First-principles data

L12-ordered Au3Cu, vanadium replacing Au, site fraction 1/24
functional: r²SCAN+rVV10
density of states within about 0.4 eV of the Fermi energy: 0.350 states/eV per atom
spin polarization P close to the Fermi level: 16.99 %
maximum site-projected spin moment: 2.570 μ_B

ordered Cs0.5Rb1.5IrClBr5 (space group Pmm2)
functional: DFT (PBEsol)
density of states within about 0.4 eV of the Fermi energy: 0.637 states/eV per atom
spin polarization P close to the Fermi level: -30.99 %
maximum site-projected spin moment: 0.481 μ_B
mixing enthalpy with respect to I4mm Cs2IrClBr5 and I4mm Rb2IrClBr5: 0.491 meV per atom